First-principles data

Crystal	Symmetry	Case	Method	Remark	Result
Cu3Al intermetallic	Pmmn, No. 59	Al_Cu-V_Cu pair, a < b setting	RPBE + transition-state theory with r²SCAN vibrations	the same calculation in r2SCAN missed its lab check on diffusion in compounds; a lower path may exist	lg D of the migrating defect in the [010] direction (b axis), D in cm² s⁻¹, 300 °C -8.8
RuAl	Pm-3m	Nb on Ru's site	r²SCAN + defect scattering theory	not checked against measurements; may not be converged with the cell's size	dilute-limit defect resistivity per at.% 6.79 μΩ cm per at.%
α-Al2O3	R-3c, No. 167	As_O, defect charge +5, off-center As resembling an interstitial next to a vacancy, scattering by free carriers excluded, mean over crystal directions	HSE06 (partly with r²SCAN force constants) + T-matrix and Boltzmann transport	the same calculation in r2SCAN missed its lab check on dopants that give free carriers; the defect's scattering is probably a little low; rough, as it's largely extrapolated to long waves; rough, as an atom is too loosely held to be harmonic	lattice thermal conductivity at 300 K for a defect concentration of 1 × 10²¹ cm⁻³ 6.66 W/mK
BH3 adsorbed on the Ru(10-11) surface	-	-	RPBE//rev-vdW-DF2	the same calculation in rev-vdW-DF2 missed its lab check	energy of adsorption (negative = exothermic) -2.42 eV